Q: What does r2SCAN ΔSCF on r2SCAN+rVV10 geometries give for a surface Hf atom (bonded to 4 O, and to N of the adsorbate; 0.8 Å below the adsorbate-free surface's top heavy atom) beside intact adsorbed HfCp(NMe2)3 on clean m-HfO₂(001) (at a coverage of 0.95/nm²) (remark: its lab check passed, but had no case like this; the surface is metastable, as it has a lower form; partly dissociated, with a bond stretched by over 18%; its calibration, in a metal, may not carry over; a bond of the surface opens; less sure, as electrons probably drifted into a level that the hole pulls down; less sure for a transition metal in a compound)?
A: The Hf 4f7/2 core-level binding energy (CLBE, from the surface's pre-adsorption vacuum level, aligned to one measured peak) is 21.97 eV.